Simulation summary

We ran DFT (PBE) on BaPbAsBr (space group Pmm2) (remark: doubtful: the gap is so narrow that the bands may be inverted) and found that its hole eff. mass (directional harmonic avg.) is 0.967 m0. When orthorhombic Ba₃ZrTi₂O₉ (space group Pmm2, No. 25) is calculated with r2SCAN meta-GGA (remark: doubtful), the hole eff. mass (directional harmonic avg.) is 1.326 m0.